Computed values

InGa₅N₆ [R3] was studied in HSE06@PBE, where its calculated VBM–CBM gap equals 2.33 eV. Ga₄AlP₂Sb₃ [R3m] was studied in GGA-PBEsol, where its calculated VBM–CBM gap equals 0.00 eV. Hf₂NbO₆ [P3̄m1] was studied in GGA-PBEsol (remark: doubtful: the average over energy may be far from the value at the Fermi level itself, and can even change the other way), where its D(E) averaged from about 0.2 eV below to about 0.2 eV above E_F equals 0.701 states/eV per atom. Within GGA-PBE, 2H-AgGaO2 [P63/mmc] (-3.6% biaxial strain in the (0001) plane) is found to have a m_e* of 0.30 m₀. Within r2SCAN+D3(BJ), In₂Ge₄O₁₁ [P1̄] is found to have a m_e* of 0.33 m₀. TiPtS₂Se₂ [P3̄m1] (+1% biaxial strain in the (0001) plane) was studied in rev-vdW-DF2, where its lattice strain Δd/d_0 of the (0001) planes equals -1.045 %. C54 titanium disilicide [Fddd] (at 6 GPa) was studied in GGA-PBEsol, where its largest Si–ligand distance in the first coordination shell equals 2.730 Å and its volume strain ε_V equals -3.607 %. B2 IrAl [Pm-3m] (-2% uniaxial strain along [111]) was studied in DFT-LDA, where its cell parameter a equals 2.969 Å, its theoretical density equals 13.91 g/cm³, its average nearest-neighbor distance equals 2.527 Å, its min. Ir–1NN distance equals 2.527 Å, its largest Ir–ligand distance in the first coordination shell equals 2.586 Å and its average transverse strain equals 0.543 %. Experiment gives unstrained IrAl (B2, Pm-3m) a = 2.985 Å. Experiment gives unstrained IrAl (Pm-3m) a density of 13.709 g/cm³ (X-ray).